gas-phase dissociation InH2(OSiMe3)⁻ → InH2⁻ + OSiMe3
functional: ωB97M-V//ωB97X-D3(BJ)
remark: not checked against measurements
E$_{diss}$ at 0 K: 3.63 eV

amorphous SiO$_{2}$ surface carrying 4.1 × 10¹⁴ OH/cm², band of the O-H stretch of hydrogen-bonded OH bonded to Si (one mode per cell) at the reacting site before the step O-H* + Si(nPr)(OMe)3 → O-Si(nPr)(OMe)2* + MeOH, cell area 1.5 nm²
functional: rev-vdW-DF2
remark: one small patch, and a learned potential made the glass
mean bond length ⟨r⟩ of the stretching bonds: 0.985 angstrom

step acac + O → CH$_{3}$C(O)CHC(CH$_{2}$)O + OH with all species adsorbed on ruthenium (10$\bar{1}$1), acac: acetylacetonate
functional: RPBE//rev-vdW-DF2
remark: not checked against measurements
reaction energy with each species adsorbed separately: 0.08 eV

H$_{3}$PO$_{4}$-promoted hydrolytic cleavage of the Si–N bond of Si(OSiH$_{3}$)(NH$_{2}$)$_{2}$-NHSiH$_{3}$ (a cluster representing silicon oxynitride) in water, 3 additional explicit water molecules, 1 M etchant, associative mechanism
functional: r2SCAN-D4/SMD//B3LYP-D4
remark: this method missed its lab check; in ωB97M-V/SMD it lies below a neighboring minimum, so is no barrier from that side
Gibbs free energy of the fourth transition state (H transfer) relative to the separated reactants at 25 °C: -53.3 kJ/mol